Computed values

| Formula | Case | Functional | Remark | Log10 of an upper bound on the high-pressure rate constant in s⁻¹ (200 °C) | Log10 of an upper bound on the high-pressure rate constant in s⁻¹ (300 °C) | Log10 of an upper bound on the high-pressure rate constant in s⁻¹ (400 °C) |
|---|---|---|---|---|---|---|
| gas-phase reaction ZnMe(SH) → ZnMe + SH | - | a collision-limit estimate on PBE0-D3(BJ) | not checked against measurements | -22.8 | -15.9 | -11.1 |
| the gas-phase reaction Ta(OH)3 → Ta(OH)2 + OH | - | a collision-limit estimate on ωB97M-V//PBE0-D3(BJ) | not checked against measurements; spin-contaminated; a ground state's spin is unsure | -39.2 | -29.5 | -22.7 |
| gas-phase reaction MoCp2H2 → MoCpH2 + Cp | - | a collision-limit estimate on ωB97M-V//PBE0-D3(BJ) | not checked against measurements; unsure, as CCSD(T) disagrees; a ground state's spin is unsure | -30.2 | -20.9 | -14.3 |
| gas-phase reaction TiI(NMe2)3 → Ti(NMe2)3 + I | - | a collision-limit estimate on PBE0-D3(BJ) | not checked against measurements | -19.9 | -13.4 | -8.9 |
| the gas-phase reaction GaMe2(OMe) → GaMe(OMe) + Me | - | a collision-limit estimate on PBE0-D3(BJ) | not checked against measurements | -15.2 | -9.4 | -5.3 |
| gas-phase reaction [Sc(vinyl)3]2 → 2 Sc(vinyl)3 | - | a collision-limit estimate on PBE0-D3(BJ) | not checked against measurements | 1.3 | 4.6 | 6.9 |
| gas-phase reaction AsMe2(OH) → AsMe2 + OH | - | a collision-limit estimate on CCSD(T)//PBE0-D3(BJ) | not checked against measurements | -20.8 | -14.1 | -9.4 |
| gas-phase reaction AlMe2(iPr-amd) → AlMe2 + iPr-amd | iPr-amd: N,N'-diisopropylacetamidinato | a collision-limit estimate on CCSD(T)//PBE0-D3(BJ) | not checked against measurements | -36.1 | -26.2 | -19.3 |
| gas-phase reaction TaF(OH)4 → TaF(OH)3 + OH | - | a collision-limit estimate on r2SCAN-D4//PBE0-D3(BJ) | not checked against measurements | -33.0 | -23.8 | -17.4 |
| gas-phase reaction Fe(PF3)5 → Fe(PF3)4 + PF3 | - | a collision-limit estimate on r2SCAN-D4//PBE0-D3(BJ) | not checked against measurements | 0.3 | 3.9 | 6.4 |
| gas-phase reaction RhCp(C2Me2)(CO) → RhCp(C2Me2) + CO | C2Me2: 2-butyne | a collision-limit estimate on CCSD(T)//PBE0-D3(BJ) | not checked against measurements | 4.9 | 7.1 | 8.6 |
| gas-phase reaction AlH2 → AlH + H | - | a collision-limit estimate on r2SCAN-D4//PBE0-D3(BJ) | not checked against measurements | -10.2 | -5.7 | -2.6 |
| gas-phase reaction GaF3(thf) → GaF3 + THF | thf: tetrahydrofuran | a collision-limit estimate on r2SCAN-D4//PBE0-D3(BJ) | not checked against measurements | 2.4 | 5.1 | 6.9 |
| gas-phase reaction RuH2(CO)4 → RuH2(CO)3 + CO | - | a collision-limit estimate on ωB97M-V//PBE0-D3(BJ) | not checked against measurements | 2.0 | 4.9 | 6.9 |
| gas-phase reaction RhCp(CO)(NCMe) → RhCp(NCMe) + CO | NCMe: acetonitrile | a collision-limit estimate on ωB97M-V//PBE0-D3(BJ) | not checked against measurements | -2.9 | 0.9 | 3.5 |
| gas-phase reaction [LaI3]2 → 2 LaI3 | - | a collision-limit estimate on PBE0-D3(BJ) | not checked against measurements | -2.4 | 1.5 | 4.3 |
| gas-phase reaction GaH2(NEtMe) → GaH2 + NEtMe | - | a collision-limit estimate on r2SCAN-D4//PBE0-D3(BJ) | not checked against measurements | -15.7 | -9.7 | -5.5 |
| gas-phase reaction PdCl2(tmeda) → PdCl(tmeda) + Cl | tmeda: tetramethylethylenediamine | a collision-limit estimate on PBE0-D3(BJ) | not checked against measurements | -17.9 | -11.6 | -7.2 |
| the gas-phase reaction HfCl2(OiPr)2 → HfCl2(OiPr) + OiPr | - | a collision-limit estimate on PBE0-D3(BJ) | not checked against measurements | -34.9 | -25.4 | -18.6 |
| the gas-phase reaction [FeBr2]2 → 2 FeBr2 | - | a collision-limit estimate on ωB97M-V//PBE0-D3(BJ) | not checked against measurements; spin-contaminated; a ground state's spin is unsure | 2.3 | 5.1 | 7.1 |
| gas-phase reaction Mg(acac)2(OH2) → Mg(acac)2 + H2O | acac: acetylacetonato | a collision-limit estimate on CCSD(T)//PBE0-D3(BJ) | not checked against measurements | 11.7 | 12.5 | 13.0 |
| the gas-phase reaction TaCl(OH)4 → Ta(OH)4 + Cl | - | a collision-limit estimate on ωB97M-V//PBE0-D3(BJ) | not checked against measurements | -29.9 | -21.6 | -15.7 |
| gas-phase reaction [Sc(NHMe)3]2 → 2 Sc(NHMe)3 | - | a collision-limit estimate on ωB97M(2)//PBE0-D3(BJ) | not checked against measurements | -8.7 | -3.7 | -0.2 |
| gas-phase reaction Zn(SiH3)2 → Zn(SiH3) + SiH3 | - | a collision-limit estimate on CCSD(T)//PBE0-D3(BJ) | not checked against measurements | -12.8 | -7.4 | -3.5 |